{"compound": "polar orthorhombic (Pca21) ZrO2", "system": "clamped to the polar phase's (011) plane at +3% biaxial strain, in its own lowest orientation", "method": "r²SCAN", "remark": "not checked against measurements", "calculated band gap [eV]": 4.43}
{"compound": "a bilayer of boron phosphide on WSSe (S-W-Se from the bottom) in AbA Ca stacking", "system": "sites lettered from the bottom, anions in capitals, strained to a common lattice", "method": "HSE06 on r2SCAN+rVV10 geometries", "remark": "not checked against measurements", "calculated band gap [eV]": 1.16}
{"compound": "N-doped tetragonal (P42/nmc) Hf₀.₅Zr₀.₅O₂ with N on 3.12% of anion sites and charge-compensating O vacancies on 1.56% of O sites", "system": "clamped to the polar phase's (111) plane at 0% biaxial strain, in its own lowest orientation, one quasi-random Hf16Zr16O61N2 cell", "method": "HSE06 on r2SCAN+rVV10 geometries", "remark": "not checked against measurements", "calculated band gap (counting any defect levels) [eV]": 5.18}
{"compound": "polar orthorhombic (Pca21) ZrO2 with Er on 6.25% of the cation sites and compensating vacancies on 1.56% of the O sites", "system": "(001) film at -2% biaxial strain, one quasi-random Zr30Er2O63 cell, lowest unconstrained path found for polarization reversal in 32 formula units", "method": "HSE06 on r2SCAN+rVV10 geometries", "remark": "4f levels left out", "calculated band gap (at the transition state) [eV]": 5.26}
{"compound": "(Mg, Ti) co-doped layered hexagonal AlN with 16.7% Mg and 16.7% Ti on the cation sites, layers held flat", "system": "clamped to the wurtzite phase's (0001) plane at +1% biaxial strain, one quasi-random Al32Mg8Ti8N48 cell", "method": "r²SCAN", "remark": "the same calculation in HSE06 missed its lab check", "calculated band gap (counting any defect levels) [eV]": 0.65}
{"compound": "lutetium-doped HfO₂, antipolar orthorhombic phase (Pbca), 6.25% of cation sites doped, 1.56% of oxygen sites vacant as compensation", "system": "clamped to the polar phase's (111) plane at +2% biaxial strain, in its own lowest orientation, one quasi-random Hf30Lu2O63 cell", "method": "r2SCAN+rVV10", "remark": "not checked against measurements", "calculated band gap (counting any defect levels) [eV]": 4.14}
{"compound": "wurtzite AlN alloyed with Mg and V at 25% and 12.5% of the cation sites, respectively", "system": "stress-free, one quasi-random Al30Mg12V6N48 cell, lowest unconstrained path found for polarization reversal in 48 formula units", "method": "HSE06 on r2SCAN+rVV10 geometries", "calculated band gap (at the transition state) [eV]": 1.58}
{"compound": "cubic rocksalt (B1) GaN with lithium and silicon substituting 12.5% and 25% of the cations, respectively", "system": "stress-free, one quasi-random Ga30Si12Li6N48 cell", "method": "r²SCAN", "remark": "the same calculation in HSE06 missed its lab check", "calculated band gap (counting any defect levels) [eV]": 1.95}
{"compound": "Hf₀.₅Zr₀.₅O₂ in the tetragonal P42/nmc structure with Gd replacing 12.5% of the cations and F replacing 6.25% of the anions", "system": "stress-free, one quasi-random Hf14Zr14Gd4O60F4 cell", "method": "HSE06 on r2SCAN+rVV10 geometries", "remark": "not checked against measurements; 4f levels left out", "calculated band gap (counting any defect levels) [eV]": 5.73}
{"compound": "N,F-codoped polar orthorhombic ZrO₂ (Pca2_1) with N on 3.12% and F on 3.12% of the anion sites", "system": "stress-free, Zr32O60N2F2 cell, uniform polarization reversal through the tetragonal structure", "method": "HSE06 on r2SCAN+rVV10 geometries", "calculated band gap (at the transition state) [eV]": 5.25}
{"compound": "monolayer PbSnSSe in the SnS structure (Sn, Se above, Pb, S below)", "system": "relaxed from a polar start", "method": "r2SCAN+rVV10", "remark": "not checked against measurements", "calculated band gap [eV]": 1.37}
{"compound": "polar orthorhombic (Pca21) HfO2 with Al on 6.25% of the cation sites and W on 3.12% of the cation sites", "system": "stress-free, one quasi-random Hf29Al2WO64 cell, lowest unconstrained path found for polarization reversal in 32 formula units", "method": "HSE06 on r2SCAN+rVV10 geometries", "calculated band gap (at the transition state) [eV]": 4.34}
{"compound": "Bi/Ta co-substituted anatase TiO₂ with 1 Bi and 1 Ta on the Ti sublattice per 16 f.u.", "system": "lowest arrangement found, stress-free, space group P1", "method": "r2SCAN+rVV10", "remark": "not checked against measurements", "calculated band gap [eV]": 1.46}
{"compound": "bilayer of HfSSe (S-Hf-Se from the bottom) on HfSSe (Se-Hf-S from the bottom) in AcB AcB stacking", "system": "sites lettered from the bottom, anions in capitals", "method": "HSE06 on r2SCAN+rVV10 geometries", "remark": "not checked against measurements", "calculated band gap [eV]": 1.48}
{"compound": "polar orthorhombic ZrO₂ (space group Pca2_1) with 6.25% of the cations replaced by Sr and 6.25% by W", "system": "stress-free, one quasi-random Zr28Sr2W2O64 cell, uniform polarization reversal through the tetragonal structure", "method": "HSE06 on r2SCAN+rVV10 geometries", "calculated band gap (at the transition state) [eV]": 4.19}
{"compound": "Sc-substituted polar orthorhombic HfO₂ with Sc on 12.5% of cation sites and 3.12% of the O sites vacant to compensate it", "system": "(001) film at 0% biaxial strain, one quasi-random Hf28Sc4O62 cell, uniform polarization reversal through the tetragonal structure", "method": "HSE06 on r2SCAN+rVV10 geometries", "remark": "the tetragonal structure is distorted", "calculated band gap (at the transition state) [eV]": 5.77}
{"compound": "C-substituted rutile TiO₂ (1 C_Ti per 16-f.u. cell)", "system": "stress-free, space group Cm", "method": "DD-PBE0 on r2SCAN+rVV10 geometries", "remark": "not checked against measurements", "calculated band gap [eV]": 3.28}
{"compound": "polar orthorhombic (Pca21) HfO2 with Ba on 6.25% of the cation sites and Ta on 12.5% of the cation sites", "system": "stress-free, one quasi-random Hf26Ta4Ba2O64 cell", "method": "r2SCAN+rVV10", "remark": "not checked against measurements", "calculated band gap (counting any defect levels) [eV]": 3.42}
{"compound": "a 4-layer stack of MoSi2N4 in AbBcBbA BcCaCcB CaAbAaC BcCaCcB stacking", "system": "sites lettered from the bottom, anions in capitals", "method": "rev-vdW-DF2 with spin-orbit coupling", "remark": "not checked against measurements", "calculated band gap [eV]": 1.46}
{"compound": "monoclinic P21/c ZrO₂ with 12.5% cation-site Al doping and 3.12% of O sites vacant for charge compensation", "system": "clamped to the polar phase's (111) plane at +2% biaxial strain, in its own lowest orientation, one quasi-random Zr28Al4O62 cell", "method": "r²SCAN", "remark": "not checked against measurements", "calculated band gap (counting any defect levels) [eV]": 3.99}
{"compound": "wurtzite AlN alloyed with Ca and Ti at 8.33% and 8.33% of the cation sites, respectively", "system": "(0001) film at -2% biaxial strain, one quasi-random Al40Ca4Ti4N48 cell, lowest unconstrained path found for polarization reversal in 48 formula units", "method": "HSE06 on r2SCAN+rVV10 geometries", "calculated band gap (at the transition state) [eV]": 3.03}
{"compound": "(Mg, Si) co-doped layered hexagonal Al₀.₇₅Sc₀.₂₅N with 8.33% Mg and 8.33% Si on the cation sites, layers held flat", "system": "stress-free, one quasi-random Al28Sc12Si4Mg4N48 cell", "method": "HSE06 on r2SCAN+rVV10 geometries", "remark": "this method missed its lab check", "calculated band gap (counting any defect levels) [eV]": 3.11}
{"compound": "TiO₂/ZrO₂ superlattice (anatase structure, (001) orientation)", "system": "2 and 1 cation planes in turn, stress-free, space group C2/c", "method": "DD-PBE0 on r2SCAN+rVV10 geometries", "remark": "not checked against measurements", "calculated band gap [eV]": 4.02}
{"compound": "monoclinic P21/c ZrO₂ with 12.5% cation-site Pr doping and 3.12% of O sites vacant for charge compensation", "system": "stress-free, one quasi-random Zr28Pr4O62 cell", "method": "HSE", "remark": "not checked against measurements; 4f levels left out", "calculated band gap (counting any defect levels) [eV]": 5.17}
{"compound": "yttrium and tungsten co-doped HfO₂, antipolar orthorhombic phase (Pbca), at 12.5% and 6.25% of cation sites, respectively", "system": "stress-free, one quasi-random Hf26Y4W2O64 cell", "method": "HSE06 on r2SCAN+rVV10 geometries", "remark": "not checked against measurements", "calculated band gap (counting any defect levels) [eV]": 3.75}
{"compound": "polar orthorhombic (Pca21) ZrO2 with Sc on 3.12% of the cation sites and V on 3.12% of the cation sites", "system": "stress-free, one quasi-random Zr30ScVO64 cell, uniform polarization reversal with oxygen crossing the cation planes, through Pbcm", "method": "HSE06 on r2SCAN+rVV10 geometries", "calculated band gap (at the transition state) [eV]": 3.18}
{"compound": "Gd-substituted polar orthorhombic Hf₀.₅Zr₀.₅O₂ with Gd on 12.5% of cation sites and 3.12% of the O sites vacant to compensate it", "system": "clamped to the polar phase's (111) plane at +2% biaxial strain, in its own lowest orientation, one quasi-random Hf14Zr14Gd4O62 cell", "method": "r2SCAN+rVV10", "remark": "not checked against measurements; the best-oriented polar phase is strongly distorted; 4f levels left out", "calculated band gap (counting any defect levels) [eV]": 4.12}
{"compound": "rock salt GaN with Li on 12.5% of the cation sites and Hf on 25% of the cation sites", "system": "stress-free, one quasi-random Ga30Hf12Li6N48 cell", "method": "HSE06 on r2SCAN+rVV10 geometries", "remark": "this method missed its lab check", "calculated band gap (counting any defect levels) [eV]": 2.72}
{"compound": "HfSSe-on-GaSe heterobilayer in the AbbA CbA stacking, HfSSe planes S-Hf-Se bottom to top", "system": "sites lettered from the bottom, anions in capitals, strained to a common lattice", "method": "rev-vdW-DF2", "remark": "not checked against measurements", "calculated band gap [eV]": 0.80}
{"compound": "wurtzite-type Zn₀.₆₇Mg₀.₃₃O containing La at 4.17% of cation sites and charge-balancing cation vacancies at 2.08% of cation sites", "system": "stress-free, one quasi-random Zn29Mg16La2O48 cell, uniform polarization reversal through the layered hexagonal structure", "method": "HSE06 on r2SCAN+rVV10 geometries", "calculated band gap (at the transition state) [eV]": 3.39}
{"compound": "cubic rocksalt (B1) GaN with beryllium and silicon substituting 8.33% and 8.33% of the cations, respectively", "system": "stress-free, one quasi-random Ga40Be4Si4N48 cell", "method": "HSE06 on r2SCAN+rVV10 geometries", "remark": "this method missed its lab check", "calculated band gap (counting any defect levels) [eV]": 2.30}
{"compound": "polar orthorhombic (Pca21) ZrO2 with Si on 3.12% of the cation sites and Ce on 3.12% of the cation sites", "system": "stress-free, one quasi-random Zr30SiCeO64 cell, uniform polarization reversal through the tetragonal structure", "method": "HSE06 on r2SCAN+rVV10 geometries", "calculated band gap (at the transition state) [eV]": 4.05}